DFT results

PBEsol predicts that CuIn₆Bi (space group P4/mmm, no. 123) has a D(E) averaged from about 0.4 eV below to about 0.4 eV above E_F of 0.420 states/eV per atom.
HSE12s gives Au_Ag⁰ in AuAg₂Sn (space group P4/mmm, no. 123) (supercell size: 32 atoms) a D(E) averaged from about 0.4 eV below to about 0.4 eV above E_F of 0.256 states/eV per atom.